Calculated properties

Q: What does DFT (PBEsol) give for wurtzite GaN with 8.33% Ca and 8.33% Zr on the cation sublattice ((0001) film at 0% biaxial strain, one quasi-random Ga40Ca4Zr4N48 cell, lowest unconstrained path found for polarization reversal in 48 formula units) (remark: not checked against measurements)?
A: The switching barrier is 86.8 meV per formula unit.

Task: estimate the DFT (PBEsol) result for polar Pca2₁ Hf₀.₅Zr₀.₅O₂ with cation-site fractions of 6.25% Ba and 12.5% Ta (stress-free, one quasi-random Hf13Zr13Ta4Ba2O64 cell, uniform polarization reversal with oxygen crossing the cation planes, through Pbcm) (remark: not checked against measurements).
Answer: switching barrier 88.2 meV per formula unit, energy of the reversed state relative to the start, with the dopants left in place 2.7 meV per formula unit and spontaneous polarization (half the charge switched along c) 64.0 μC/cm²

Task: estimate the HSE06 on r2SCAN+rVV10 geometries result for Pca2₁ Hf₀.₅Zr₀.₅O₂:N (3.12% anion-site substitution, 1.56% of O sites vacant for charge compensation) ((111) film at 0% biaxial strain, one quasi-random Hf16Zr16O61N2 cell, uniform polarization reversal through the tetragonal structure) (remark: not checked against measurements).
Answer: switching barrier 49.8 meV per formula unit

Q: What does r2SCAN+rVV10 give for wurtzite GaN with 25% Ca and 12.5% Nb on the cation sublattice (stress-free, one quasi-random Ga30Ca12Nb6N48 cell, lowest unconstrained path found for polarization reversal in 48 formula units) (remark: not checked against measurements)?
A: The switching barrier is 53.6 meV per formula unit.

Task: estimate the DFT (PBEsol) result for the polar Pca2₁ phase of ZrO₂ with 6.25 cat.% Er and compensating vacancies on 1.56% of O sites ((111) film at -2% biaxial strain, one quasi-random Zr30Er2O63 cell, uniform polarization reversal with the polar and spacer layers swapping roles) (remark: not checked against measurements).
Answer: switching barrier 31.5 meV per formula unit, energy of the reversed state relative to the start, with the dopants left in place 19.0 meV per formula unit and spontaneous polarization (half the charge switched along c) 53.0 μC/cm²

Q: What does r2SCAN+rVV10 give for Pca2₁ Hf₀.₅Zr₀.₅O₂:C (3.12% anion-site substitution, 3.12% of O sites vacant for charge compensation) (stress-free, one quasi-random Hf16Zr16C2O60 cell, uniform polarization reversal with the polar and spacer layers swapping roles) (remark: not checked against measurements)?
A: The switching barrier is 51.1 meV per formula unit, the energy of the reversed state relative to the start, with the dopants left in place is 41.0 meV per formula unit and the spontaneous polarization (half the charge switched along c) is 46.5 μC/cm².

Task: estimate the DFT (r2SCAN) result for polar orthorhombic (Pca21) ZrO2 with Al on 6.25% of the cation sites and W on 3.12% of the cation sites (stress-free, one quasi-random Zr29Al2WO64 cell, lowest unconstrained path found for polarization reversal in 32 formula units) (remark: not checked against measurements).
Answer: switching barrier 6.4 meV per formula unit

Task: estimate the r2SCAN+rVV10 result for polar Pca2₁ HfO₂ with cation-site fractions of 6.25% Sc and 3.12% Mo (stress-free, one quasi-random Hf29Sc2MoO64 cell, uniform polarization reversal through the tetragonal structure) (remark: not checked against measurements).
Answer: switching barrier 68.1 meV per formula unit, energy of the reversed state relative to the start, with the dopants left in place -2.1 meV per formula unit and spontaneous polarization (half the charge switched along c) 54.0 μC/cm²

Q: What does HSE06 on r2SCAN+rVV10 geometries give for polar orthorhombic (Pca21) HfO2 with Sc on 6.25% of the cation sites and compensating vacancies on 1.56% of the O sites ((111) film at -1% biaxial strain, one quasi-random Hf30Sc2O63 cell, lowest unconstrained path found for polarization reversal in 32 formula units) (remark: not checked against measurements)?
A: The switching barrier is 25.4 meV per formula unit.

Q: What does HSE06 on r2SCAN+rVV10 geometries give for wurtzite AlN with Mg on 12.5% of the cation sites and Hf on 12.5% of the cation sites, with the dopants filling whole columns along c (stress-free, Al36Mg6Hf6N48 cell, uniform polarization reversal through the layered hexagonal structure) (remark: not checked against measurements)?
A: The switching barrier is 143.9 meV per formula unit.

Q: What does r2SCAN+rVV10 give for titanium-doped HfO₂ in the polar Pca2_1 phase, Ti on 12.5% of cation sites ((001) film at +2% biaxial strain, one quasi-random Hf28Ti4O64 cell, lowest unconstrained path found for polarization reversal in 32 formula units) (remark: not checked against measurements; the path passes a structure below both polar states; its saddle is one of uniform reversal)?
A: The switching barrier is 0.6 meV per formula unit.

Q: What does DFT (r2SCAN) give for w-AlN with 8.33% P on the anion sublattice (stress-free, Al48P4N44 cell, uniform polarization reversal through the layered hexagonal structure) (remark: not checked against measurements)?
A: The switching barrier is 365.0 meV per formula unit, the energy of the reversed state relative to the start, with the dopants left in place is 0.0 meV per formula unit and the spontaneous polarization (half the charge switched along c) is 127.0 μC/cm².

Q: What does HSE06 on r2SCAN+rVV10 geometries give for polar Pca2₁ ZrO₂ with cation-site fractions of 6.25% Sr and 12.5% Nb (stress-free, one quasi-random Zr26Nb4Sr2O64 cell, uniform polarization reversal with the polar and spacer layers swapping roles) (remark: not checked against measurements)?
A: The switching barrier is 28.4 meV per formula unit.

Task: estimate the DFT (r2SCAN) result for the polar Pca2₁ phase of ZrO₂ with 3.12 cat.% Be and compensating vacancies on 1.56% of O sites ((111) film at -2% biaxial strain, one quasi-random Zr31BeO63 cell, uniform polarization reversal through the tetragonal structure) (remark: not checked against measurements).
Answer: switching barrier 20.7 meV per formula unit, energy of the reversed state relative to the start, with the dopants left in place -4.0 meV per formula unit and spontaneous polarization (half the charge switched along c) 50.6 μC/cm²

Task: estimate the DFT (PBEsol) result for wurtzite AlN with 16.7% Zn and 16.7% Si on the cation sublattice ((0001) film at +1% biaxial strain, one quasi-random Al32Zn8Si8N48 cell, lowest unconstrained path found for polarization reversal in 48 formula units) (remark: not checked against measurements).
Answer: switching barrier 88.1 meV per formula unit

Task: estimate the DFT (PBEsol) result for wurtzite GaN with 8.33% Li and 8.33% Ta on the cation sublattice (stress-free, one quasi-random Ga40Li4Ta4N48 cell, lowest unconstrained path found for polarization reversal in 48 formula units) (remark: not checked against measurements).
Answer: switching barrier 79.1 meV per formula unit